wurtzite CdSe in P63mc, hexagonal, at 2 GPa
functional: PBEsol
cell length a: 4.256 Å
lattice parameter c: 6.953 Å
theoretical density: 5.826 g/cm3
mean nearest-neighbor separation: 2.606 Å
minimum first-shell distance around Se: 2.606 Å
distance from Se to its farthest first-shell neighbor: 2.610 Å
measured: CdSe (cadmoselite, P63mc) at ambient pressure: density = 5.6738 g/cm³ (X-ray density); CdSe (wurtzite, P63mc) at ambient pressure: a = 4.299, c = 7.011 Å